Within r2SCAN+rVV10, a free-standing (100) slab of polar orthorhombic (Pca21) HfO₂ with 6 cation layers (polar axis c, with 1 × (O added as a peroxide) on each face per 25 Å² cell) (remark: not checked against measurements) is found to have a ⟨q_Bader⟩ of cations in cation layer 1 (surface layer = 1, average of both faces) of 2.61 e, a ⟨q_Bader⟩ of cations in cation layer 2 (surface layer = 1, average of both faces) of 2.66 e and a ⟨q_Bader⟩ of cations in cation layer 3 (surface layer = 1, average of both faces) of 2.66 e.